First-principles data

1. InGa3AsBi3 (Amm2): HSE06 calculated band gap Eg 0.00 eV
2. Sc4YMg (P4/mmm), (101) surface plane, 9.6 Å thick film: r²SCAN+D3(BJ)+SOC work function 3.13 eV